Q: What does r²SCAN give for ZrVC2 (R-3m) (remark: doubtful: it includes the strain energy of another functional's geometry)?
A: The E_f is -0.71 eV per atom.

Q: What does GGA-PBE give for HfGeSi2N4O2 (P1) (remark: doubtful: it includes the strain energy of another functional's geometry)?
A: The E_f is -1.42 eV per atom.